Task: estimate the rev-vdW-DF2 result for ZrGe₄SiN₈ (C2/m).
Answer: cell volume per atom 10.7 Å³/atom

Task: estimate the PBEsol result for a sheet of HfSeTe (+1.5% biaxial strain in its plane).
Answer: E(ε) − E(0) 3.803 meV atom⁻¹ and mean in-plane 2D stress (positive = tensile) 1.081 N/m

Task: estimate the PBE result for GaAl₅N₆ (gallium aluminum nitride) (P31m) ((112̄0) in-plane biaxial strain of -2%).
Answer: total (electronic + ionic) dielectric constant 8.8

Task: estimate the PBEsol result for polar orthorhombic HfO₂ (Pca2₁) ((001) plane strained biaxially by +1.5%, remaining dimensions unchanged).
Answer: calculated band gap 4.22 eV
Measurements on unstrained HfO2 (amorphous) find a band gap of 5.7 eV (electron energy loss spectroscopy).

Q: What does r2SCAN give for TaNbCN (P3m1) (uniaxially strained by +2.4% along [0001], zero transverse strain)?
A: The calculated band gap is 0.00 eV.

Task: estimate the PBEsol result for HfTi₆C₇ (hafnium titanium carbide) (R3̄m) (at p = 12 GPa).
Answer: density of states N(E) averaged over approximately E_F ± 0.4 eV 0.161 states/eV per atom

Q: What does HSE06+D3(BJ) give for HfSnSiGeO₈ (Cm)?
A: The calculated minimum direct energy gap is 4.447 eV.

Q: What does PBEsol give for intermetallic MnFeNi₆ (P4/mmm) ((100) in-plane biaxial strain of +0.5%)?
A: The length of lattice vector c is 7.038 angstrom, the density ρ is 8.927 g/cm3, the mean NN distance is 2.460 angstrom, the shortest Fe nearest-neighbour distance is 2.455 angstrom, the maximum first-shell bond length around iron is 2.473 angstrom and the strain component in the direction normal to (100) is -0.560 %.